{"compound": "Zr-Cu-Ga compound Zr2Cu2Ga", "space_group": "Immm", "method": "DFT-r2SCAN", "reflectance at a wavelength of 450 nm [%]": 43, "reflectance at a wavelength of 550 nm [%]": 55, "reflectance at a wavelength of 633 nm [%]": 60, "reflectance at a wavelength of 650 nm [%]": 61}
{"compound": "La-Ag-Au compound La3Ag4Au2", "space_group": "C2/m", "method": "DFT-r2SCAN", "shortest Ag–Ag distance [Å]": 2.72, "distance between the nearest silver and gold atoms [Å]": 2.77, "distance between the nearest lanthanum and gold atoms [Å]": 3.28}
{"compound": "C14H8CuN8", "space_group": "Cc", "method": "r2SCAN+rVV10", "density-of-states mass of conduction electrons [m_0]": 15, "N_c at 300 K [cm⁻³]": 1.5e+21, "energy offset of the next same-spin conduction band [eV]": 0.00, "energy distance to the bottom of the conduction band of opposite spin [eV]": 0.95, "hole mass [m_0]": 7.9, "density of states effective mass of holes [m_0]": 5.2}
{"compound": "C5H5BBrF4N", "space_group": "C2/c", "method": "r2SCAN+rVV10", "density-of-states mass of conduction electrons [m_0]": 5.6, "N_c at 300 K [cm⁻³]": 3.3e+20, "gap to the next-higher conduction band [eV]": 0.00, "hole mass [m_0]": 3.8, "density of states effective mass of holes [m_0]": 6.1, "300 K effective density of valence-band states N_V [cm⁻³]": 3.8e+20}
{"compound": "Hf-Nb-Zn compound HfNbZn4", "space_group": "F-43m", "method": "DFT-r2SCAN", "slope of ln(magnetic moment) vs. ln(volume)": 1.23, "bulk modulus (K) [GPa]": 135}
{"compound": "magnesium mercury cadmium sulfide (MgHg2CdS4)", "space_group": "I-42m", "method": "r2SCAN+rVV10", "V_zz(S) [×10²¹ V/m²]": -4.85, "electric field gradient asymmetry η at the sulfur nucleus": 0.62, "S NQCC (absolute value) [MHz]": 8.13, "highest nuclear quadrupole resonance frequency of sulfur [MHz]": 4.32}
{"compound": "Sr-Ca-Ag-Bi compound SrCaAg2Bi2", "space_group": "P-3m1", "method": "r2SCAN+rVV10", "V_zz(Sr) [×10²¹ V/m²]": 0.60, "electric field gradient asymmetry η at the strontium nucleus": 0.00, "Sr NQCC (absolute value) [MHz]": 4.40, "highest nuclear quadrupole resonance frequency of strontium [MHz]": 0.733, "V_zz(Ca) [×10²¹ V/m²]": 0.32, "electric field gradient asymmetry η at the calcium nucleus": 0.00}
{"compound": "Sc3Ag4Si4", "space_group": "Immm", "method": "DFT-r2SCAN", "elastic constant C11 [GPa]": 77.6, "elastic constant C12 [GPa]": 90.0, "elastic constant C13 [GPa]": 65.4, "elastic constant C22 [GPa]": 192, "elastic constant C23 [GPa]": 90.6, "elastic constant C33 [GPa]": 179}
{"compound": "Mg-Pt-Ag compound MgPt5Ag2", "space_group": "I4/mmm", "method": "DFT-r2SCAN", "unscreened Drude plasma energy [eV]": 4.52, "lowest unscreened intraband plasma energy over electric-field directions [eV]": 3.36, "position of the lowest plasmon resonance [eV]": 23.89, "plasmonic quality factor −ε_1/ε_2 at 633 nm": 0.48, "solar absorptance of an opaque sample [%]": 31, "light transmittance τ_v of a 10 nm layer [%]": 19}
{"compound": "La-Pt-In compound La2Pt9In", "space_group": "Cmmm", "method": "DFT-r2SCAN", "volume-specific absorption cross-section σ_abs/V of a small sphere in H₂O (400–700 nm) [μm²/μm³]": 15, "volume-specific absorption cross-section σ_abs/V of a small sphere in H₂O (700–1350 nm) [μm²/μm³]": 3.8}
{"compound": "tantalum nickel phosphide (Ta2NiP)", "space_group": "P21/m", "method": "DFT-r2SCAN", "L* value": 76, "colour parameter a*": 1, "CIELAB b*": 3, "chroma in the CIE L*a*b* colour space": 3}
{"compound": "Sc-Rh-Pt compound Sc4Rh3Pt", "space_group": "R-3m", "method": "DFT-r2SCAN", "unscreened Drude plasma energy [eV]": 5.37, "position of the lowest plasmon resonance [eV]": 11.07, "plasmonic quality factor −ε_1/ε_2 at 633 nm": 0.61, "solar absorptance of an opaque sample [%]": 41, "light transmittance τ_v of a 10 nm layer [%]": 49, "hyperbolic bandwidth [eV]": 0.00}
{"compound": "iron ruthenium antimonide (FeRuSb4)", "space_group": "P2/m", "system": "99Ru Mössbauer parameters", "method": "DFT-r2SCAN", "Ru Mössbauer isomer shift with respect to ruthenium metal [mm/s]": -0.57, "electric quadrupole interaction parameter eQV_zz for ruthenium [mm/s]": 1.01, "V_zz(Ru) [×10²¹ V/m²]": 13.1, "electric field gradient asymmetry η at the ruthenium nucleus": 0.76}
{"compound": "Zr5In2Si2", "space_group": "Cmce", "method": "DFT-r2SCAN", "Zr 4d orbital occupancy per atom": 3.1, "occupied Zr 4d band center relative to the Fermi level [eV]": -1.78, "In 5s orbital occupancy per atom": 1.2, "occupied In 5s band center relative to the Fermi level [eV]": -5.79, "In 5p orbital occupancy per atom": 2.3, "occupied In 5p band center relative to the Fermi level [eV]": -2.00}
{"compound": "cesium rubidium osmium oxide (CsRb2OsO4)", "space_group": "I-4m2", "method": "DFT-r2SCAN", "V_zz(Cs) [×10²¹ V/m²]": 4.90, "electric field gradient asymmetry η at the cesium nucleus": 0.68, "Cs NQCC (absolute value) [MHz]": 0.406, "highest nuclear quadrupole resonance frequency of cesium [MHz]": 0.083, "V_zz(O) [×10²¹ V/m²]": 10.0, "electric field gradient asymmetry η at the oxygen nucleus": 0.20}
{"compound": "calcium yttrium tin nitride (Ca2YSnN)", "space_group": "P4/mmm", "method": "DFT-HSE06", "theoretical band-gap energy (incl. SOC) [eV]": 0.00}